We ran DFT-r2SCAN on Hf₂Co₂Al [Cmmm] and found that its shortest Co–Al bond length is 2.39 Å and its shortest Hf–Co bond length is 2.60 Å.

We ran DFT-HSE06 on Na₄InSbO₆ [C2] and found that its calculated bandgap is 4.11 eV.

When Cs₂Tm₂USe₆ [C2/m] is calculated with r2SCAN+rVV10, the magnitude of the U spin magnetic moment with spin-orbit coupling, excluding 4f moments is 1.89 μ_B.

We ran r2SCAN+rVV10 on RbLa2AgTe4 [Cmcm] and found that its electron occupation of the 4p subshell per rubidium atom is 6.0, its rubidium 4p band centre (filled states only, valence band top at zero) is -10.85 eV, its electron occupation of the 4d subshell per silver atom is 9.9, its silver 4d band centre (filled states only, valence band top at zero) is -3.88 eV, its electron occupation of the 5d subshell per lanthanum atom is 1.9 and its electron occupation of the 4f subshell per lanthanum atom is 0.2.

When K₃FeTa₂O₉ [P3̄m1] is calculated with r2SCAN+U, the magnetic moment per atom is 0.47 μB/atom.

When Zr3Rh2PtZn3 [P-62m] is calculated with DFT-r2SCAN, the perceptual lightness L* is 79, the a* value is -2, the color parameter b* is 1 and the C*_ab is 3.

We ran DFT-r2SCAN on La₂Pd₄ZnGa₃ [P4̄m2] and found that its worst-axis ρ_0λ is 30.6 ×10⁻¹⁶ Ω m².

We ran DFT-r2SCAN on Rh₂VIn [P4/mmm] and found that its volume is 15.1 Å³ per atom.

When LaYZn₂Ga₂ [P3̄m1] is calculated with DFT-r2SCAN, the reflectivity (450 nm) is 41 %, the reflectivity (550 nm) is 48 %, the reflectivity (633 nm) is 50 % and the reflectivity (650 nm) is 51 %.

We ran DFT-r2SCAN on BaAu₃Al₄ [P4/mmm] and found that its ε_2 at 0.5 eV excluding the intraband (Drude) term is 52, its ε_2 at 0.75 eV excluding the intraband (Drude) term is 43, its ε_2 at 1 eV excluding the intraband (Drude) term is 34, its ε_2 at 1.25 eV excluding the intraband (Drude) term is 23, its ε_2 at 1.5 eV excluding the intraband (Drude) term is 17 and its ε_2 at 2 eV excluding the intraband (Drude) term is 9.4.

When Ir₂ZrAl [I4/mmm] is calculated with DFT-r2SCAN, the Fermi-level DOS projected onto Ir 5d orbitals (per eV per Ir atom) is 0.17, the Fermi-level DOS projected onto Zr 4d orbitals (per eV per Zr atom) is 0.19 and the Fermi-level DOS projected onto Al 3p orbitals (per eV per Al atom) is 0.14.

When RbLaHgTe₃ [Cmcm] is calculated with r2SCAN+rVV10, the VB1–VB2 splitting is 0.03 eV.

We ran r2SCAN+U on cubic double perovskite Sr₂CrTaO₆ and found that its elastic stiffness C11 is 361 GPa, its elastic stiffness C12 is 93.1 GPa and its elastic stiffness C44 is 104 GPa.

When Sr₂Ni₄SnAs₃ [P4̄m2] is calculated with DFT-r2SCAN, the calculated bandgap is 0.00 eV.

We ran DFT-r2SCAN on Sr₂CoRhIn₄ [Amm2] and found that its mean local plus induced spin moment per Co atom is 1.29 μ_B.

When HfMnRh₂ [P4/mmm] is calculated with DFT-r2SCAN, the volume is 15.6 Å³ per atom.